Compound, Method, Remark, Static dielectric constant
amorphous Ga-In-Zn-O (cation ratio Ga:In:Zn = 54:26:20), r²SCAN, a learned potential made the glass, 13.1
amorphous Hf94Al6 oxynitride with 26% N, r²SCAN, a learned potential made the glass, 21.0
"amorphous Y-Zr-O-N (cation ratio Y:Zr = 66:34, N/(N+O) = 0.25)", r²SCAN, a learned potential made the glass, 21.3
"amorphous Ge–Si–S (48 at.% Ge, 16 at.% Si and 36 at.% S)", r²SCAN, a learned potential made the glass, 15.7
amorphous Si42Al34Mg24 oxide, r²SCAN, a learned potential made the glass, 6.60
amorphous Zr45Hf34Y21 oxynitride with 8% N, r²SCAN, a learned potential made the glass, 24.2
"amorphous Si-B-Al-O-N (cation ratio Si:B:Al = 57:33:10, N/(N+O) = 0.16)", r²SCAN, a learned potential made the glass, 4.09
"amorphous Hf-Si-Al-O-N (cation ratio Hf:Si:Al = 59:22:19, N/(N+O) = 0.26)", r²SCAN, a learned potential made the glass, 16.1
amorphous indium magnesium oxide (Mg/(In+Mg) = 0.05), r²SCAN, a learned potential made the glass, 15.3
"amorphous zirconium lanthanum hafnium oxide (La/(Zr+La+Hf) = 0.13, Hf/(Zr+La+Hf) = 0.08)", r²SCAN, a learned potential made the glass, 22.3
amorphous SnGaInZnOx (Sn:Ga:In:Zn = 28:27:27:18), r²SCAN, a learned potential made the glass, 13.4
amorphous GeTiAlTeOx (Ge:Ti:Al:Te = 25:12:7:56), r²SCAN, a learned potential made the glass, 17.3
"amorphous SiCN (atomic ratio Si:C:N = 38:56:6, 2.334 g/cc)", r²SCAN, a learned potential made the glass, 12.1
"amorphous Al-Hf-O-N (cation ratio Al:Hf = 57:43, N/(N+O) = 0.23)", r²SCAN, a learned potential made the glass, 13.9
"amorphous Hf-Al-O-N (cation ratio Hf:Al = 80:20, N/(N+O) = 0.48)", r²SCAN, a learned potential made the glass, 22.4
amorphous TiLaTaOx (Ti:La:Ta = 59:36:5), r²SCAN, a learned potential made the glass, 25.0
amorphous Hf66Y34 oxide, r²SCAN, a learned potential made the glass, 18.9
amorphous As35Ge17Se48, r²SCAN, a learned potential made the glass, 11.3
"amorphous Hf-Al-O-N (cation ratio Hf:Al = 58:42, N/(N+O) = 0.31)", r²SCAN, a learned potential made the glass, 17.0
amorphous In40Sn40Ga20 oxide, r²SCAN, a learned potential made the glass, 14.6
amorphous HfLaOx (Hf:La = 51:49), r²SCAN, a learned potential made the glass, 22.8
amorphous AlTaOx (Al:Ta = 57:43), r²SCAN, a learned potential made the glass, 13.1
amorphous Ga-Zn-In-O (cation ratio Ga:Zn:In = 50:27:23), r²SCAN, a learned potential made the glass, 13.9
amorphous HfLaYOx (Hf:La:Y = 62:22:16), r²SCAN, a learned potential made the glass, 21.7
amorphous Sn46Al32In22 oxide, r²SCAN, a learned potential made the glass, 13.5
amorphous lanthanum aluminum oxide (Al/(La+Al) = 0.44), r²SCAN, a learned potential made the glass, 18.4
amorphous Si70Zr21B9 oxynitride with 16% N, r²SCAN, a learned potential made the glass, 6.87
"amorphous Si:H (37 at.% H, 2.173 g/cc)", r²SCAN, a learned potential made the glass, 12.1
amorphous AlHfSiLaOx (Al:Hf:Si:La = 48:31:16:5), r²SCAN, a learned potential made the glass, 11.7
amorphous InGeSnAlOx (In:Ge:Sn:Al = 47:20:17:16), r²SCAN, a learned potential made the glass, 13.6
amorphous Hf47Si31Zr22 oxynitride with 33% N, r²SCAN, a learned potential made the glass, 17.9
amorphous aluminum boron oxide (Al0.77B0.23O1.5), r²SCAN, a learned potential made the glass, 6.89